DFT results

We ran r2SCAN meta-GGA on Sr5Mg3 (P63/mcm) and found that its formation energy is 0.0 eV/atom. When In1 Zr7 (Fm3̄m) is calculated with r2SCAN meta-GGA, the formation energy is -0.1 eV/atom.